DFT results

1. elemental tantalum (Ta) (No. 229), vacancy-mediated migration of cobalt, on Ta's site, paired with a vacancy of Ta: RPBE on r²SCAN geometries (remark: not checked against measurements) E_m (3D) 1.44 eV, highest transition-state energy among the impurity hops, referenced to the ground-state impurity–vacancy complex 1.44 eV, vacancy–solute binding energy, positive for attraction 0.38 eV
2. the Al vacancy on Al-terminated I4/mmm Al4Ca(101), ideal cut, lowest-energy termination: PBEsol (remark: the same calculation in r2SCAN missed its lab check on pure metals' adatoms; this ideal face wouldn't be stable in equilibrium) migration energy along [010] -0.02 eV, activation energy for diffusion along [010] (formation + migration), stoichiometric crystal at 300 °C 0.23 eV, diffusion barrier E_m perpendicular to [010] 0.50 eV, Arrhenius activation energy for diffusion (formation + migration) at right angles to [010], stoichiometric material at 300 °C 0.74 eV